Computed values

PbSiSb2 in P3m1
functional: rVV10
theoretical band gap: 0.00 eV

L12 TiPd$_3$ in Pm$\bar{3}$m, +1.2% biaxial strain in the (111) plane
functional: r²SCAN
theoretical band gap: 0.00 eV

MgIn$_2$S$_3$ in P$\bar{3}$m1, on the lattice of MgY2S3
functional: HSE
theoretical band gap: 0.00 eV

Nb$_3$Au$_2$ in I4/mmm, +1% biaxial strain in the (001) plane, other dimensions held
functional: TM
theoretical band gap: 0.00 eV

Ca$_2$NbO$_4$ in I4/mmm, on the lattice of Sr2NbO4
functional: HSE
theoretical band gap: 0.00 eV

NbVF$_6$ in Fm$\bar{3}$m
functional: MS0
remark: not the ground state
theoretical band gap: 0.00 eV

SrZrSeO$_6$ in P312
functional: DD-r2SCANH
theoretical band gap: 5.09 eV

Ag$_5$PO$_4$F$_2$ in Amm2, +3% uniaxial strain along [100]
functional: r²SCAN
theoretical band gap: 0.40 eV

Sr3As2O4Te2 in R-3m
functional: HSE06+D3(BJ)
theoretical band gap: 2.18 eV

BePb$_3$S$_4$ in I$\bar{4}$2m
functional: HSE
theoretical band gap: 0.87 eV

triclinic C6H14AgN4O12 in P-1
functional: HSE06+D3(BJ)
theoretical band gap: 0.00 eV

ScTaN2O in P4mm, at 10 GPa
functional: HSE12s+SOC
theoretical band gap: 2.09 eV

ZrPd$_2$PtSi$_4$ in Pm
functional: GGA-PBEsol
theoretical band gap: 0.00 eV

thallium antimony ditelluride (TlSbTe$_2$) in R3m
functional: r²SCAN
theoretical band gap: 0.48 eV

MgHg$_2$ZnTe$_4$ in P$\bar{4}$m2, on the lattice of CdHg2ZnTe4
functional: HSE12
theoretical band gap: 1.39 eV

SrCdSSe in R3m
functional: HSE
theoretical band gap: 2.61 eV

Ni$_2$Ag$_2$In$_5$Bi in P3m1, at 1.5 GPa
functional: LDA
theoretical band gap: 0.00 eV

InGeP in P6$_3$mc, -3% biaxial strain in the (11-20) plane
functional: GGA-PBEsol
theoretical band gap: 0.00 eV

Ta$_6$FeP$_2$ in P$\bar{6}$2m, +3.38% shear strain between [1-100] and [11-20]
functional: HSE
theoretical band gap: 0.00 eV

Li$_4$Nb$_4$SO$_7$ in Cm
functional: GLLB-SC
theoretical band gap: 2.21 eV

HfCo$_2$NiSi$_5$ in P3m1
functional: LDA
theoretical band gap: 0.00 eV

InZrN$_2$ in Fd$\bar{3}$m
functional: HSE
theoretical band gap: 0.00 eV

Ge$_3$PbC$_4$ in Pm
functional: HSE
theoretical band gap: 0.00 eV

C$_{14}$H$_{10}$Br$_2$ in P2$_1$/c, at 0.5 GPa
functional: HLE17
theoretical band gap: 3.75 eV

Mn$_2$Fe$_3$In$_3$ in Pmmm
functional: PBEsol+DMFT
theoretical band gap: 0.00 eV

Au$_2$SnSb in Fd$\bar{3}$m
functional: LDA
theoretical band gap: 0.00 eV

ordered Ba$_{0.5}$Sr$_{0.5}$O$_2$ in C2/m
functional: sX-LDA
theoretical band gap: 4.81 eV

La$_2$W in I4/mmm
functional: r²SCAN
theoretical band gap: 0.00 eV

Mg$_2$CoAl in P6$_3$/mmc
functional: HSE
theoretical band gap: 0.00 eV

CrSi2-type tantalum digermanide
functional: HISS
theoretical band gap: 0.00 eV
lab value: band gap = 0 eV (C40, a metal, no gap)

hexagonal La2O3 in P-3m1, +3.6% shear strain between [11-20] and [1-100]
functional: r2SCANh
theoretical band gap: 5.03 eV
lab value: unstrained La2O3 (P-3m1): band gap = 6.0 eV (indirect, approximate)

In$_3$GaN$_3$Sb in P3m1, on the lattice of In3AlN3Sb
functional: HSEsol
theoretical band gap: 0.00 eV